Q: What does r²SCAN give for bismuth dioxide (BiO₂) in P4₂/mnm, No. 136?
A: The density ρ is 8.70 g cm⁻³, the energy above the lowest-energy combination of other phases is 96 meV atom⁻¹, the atomization energy per atom is 3.66 eV per atom and the N(EF) is 0.35 per eV per atom.

Task: estimate the PBEsol result for Ru₃NbY₂ in Cmmm, No. 65.
Answer: net magnetic moment μ 0.00 μ_B/atom

Q: What does r2SCAN+rVV10 give for Y₂SbO₂ in P3̄m1, No. 164?
A: The formation energy from the elements is -2.94 eV per atom.

Q: What does r²SCAN give for CaMg(TeO3)2 in P21/c?
A: The net magnetic moment μ is 0.00 μ_B/atom.

Q: What does PBEsol give for ZnCaN in P4/nmm, No. 129?
A: The net magnetic moment μ is 0.00 μ_B/atom.

Q: What does a learned potential, quasi-harmonic to first order, on a structure that the potential relaxed and DFT didn't give for Rh₃La₄ in I4̄3d, No. 220?
A: The average linear thermal expansion coefficient at 300 K (machine-learning potential) is 11.0 ppm/°C, the mean linear thermal expansion coefficient from 300 to 1000 K predicted by a machine-learning potential is 11.2 ppm/°C, the Grüneisen γ (300 K, ML potential) is 1.43, the (∂P/∂T)_V at 300 K from a machine-learned interatomic potential is 2.29 MPa/K, the linear thermal expansion coefficient along the a axis at 300 K from a machine-learning potential is 11.0 ppm/°C and the αb (300 K, MLIP) is 11.0 ppm/°C.

Q: What does PBEsol give for PdIn2Te3 in P-3m1?
A: The net magnetic moment μ is 0.00 μ_B/atom.

Task: estimate the PBE result for ZrSBr in Pmmn, No. 59.
Answer: mean atomic volume 28.2 Å^3/atom

Task: estimate the r2SCAN, from the optical spectrum result for Pd₄SiTe in P4/mmm, No. 123.
Answer: Drude plasma frequency 5.58 eV

Q: What does HSE06 give for paraelectric hexagonal GaYO₃?
A: The theoretical energy gap is 4.38 eV.

Q: What does r2SCAN+rVV10 give for SnSrNa₂S₄ in Fmm2, No. 42?
A: The max. k_t² is 24.9 %, the maximum longitudinal piezoelectric stress coefficient is 1.31 C/m2, the maximum e31,f is 1.47 C/m2, the maximum energy harvesting figure of merit e31,f²/ε is 9.9 GPa, the dh is 29.3 pC/N and the highest piezoelectric coupling k² for thickness-shear vibration is 51.1 %.

Task: estimate the HSE06 result for AgLiAs₂Te₄ in C2/m, No. 12.
Answer: theoretical smallest valence-to-conduction band separation at the same k-point 0.89 eV

Task: estimate the r2SCAN+rVV10 result for ScHgCsSe₃ in Pnma, No. 62.
Answer: net magnetic moment μ 0.00 μ_B/atom

Task: estimate the r²SCAN result for Cu₄MgP₂ in R3̄m, No. 166.
Answer: density ρ 5.91 g cm⁻³, atomization energy per atom 3.64 eV per atom and N(EF) 0.148 per eV per atom

Task: estimate the r2SCAN+rVV10 result for CaMg2Bi2 in P63/mmc.
Answer: density ρ 5.55 g cm⁻³, energy above the lowest-energy combination of other phases 56 meV atom⁻¹ and atomization energy per atom 2.83 eV per atom
Experimentally, CaMg2Bi2 (Al2CaSi2 type, P-3m1) has a density of 5.8 g/cm³ (direct density measurement).

Task: estimate the r2SCAN+rVV10 result for PbIn₄AgNa in P4/nmm, No. 129.
Answer: formation energy from the elements -0.10 eV per atom

Task: estimate the r²SCAN result for In₂Hg₂Sr in I4/mmm, No. 139.
Answer: mean atomic volume 27.3 Å^3/atom

Task: estimate the r²SCAN result for In₆Ba in Cmmm, No. 65.
Answer: mean atomic volume 29.8 Å^3/atom

Task: estimate the the Bethe-Salpeter equation (on r2SCAN's bands) result for CuLiBrCl in R3m, No. 160.
Answer: Bethe-Salpeter binding energy Eb of the first singlet exciton 0.429 eV, energy of the first bright exciton relative to the lowest singlet exciton 0.000 meV, total oscillator strength f_tot of the first bright exciton 0.61 per nm³ and oscillator strength f of the lowest-energy bright exciton, maximized over light polarization 0.9 per nm³

Task: estimate the anisotropic Eliashberg theory in PBEsol result for HfRe2 in Fd-3m.
Answer: anisotropic Eliashberg Tc 13.3 K
Experiment gives HfRe2 (C14, P63/mmc) a superconducting temperature of 4.8 K.

Q: What does a calculation of masses (PBEsol's bands fitted to HSE06's, with spin-orbit coupling) give for chalcopyrite zinc silicon arsenide (carriers: holes)?
A: The HSE06 mean hole effective mass mh* is 0.37 m₀, the HSE06 hole effective mass along the lightest direction is 0.28 m₀, the largest eigenvalue of the HSE06 hole effective mass tensor is 0.44 m₀, the hole density-of-states effective mass (HSE06) is 0.35 m₀, the assured valence-band density of states effective mass at the HSE06 level is 0.35 m₀ and the valence band complexity factor Nv*K* from HSE06 is 0.90.

Q: What does r2SCAN+rVV10 give for AgNbS2 in R-3m?
A: The density ρ is 6.05 g cm⁻³, the energy above the lowest-energy combination of other phases is 38 meV atom⁻¹ and the atomization energy per atom is 4.94 eV per atom.

Q: What does r²SCAN give for VAg₂CsO₄ in I4̄2m, No. 121?
A: The net magnetic moment μ is 0.00 μ_B/atom.

Q: What does r2SCAN+rVV10 give for In3TaF6 in P-31m?
A: The theoretical energy gap is 0.00 eV.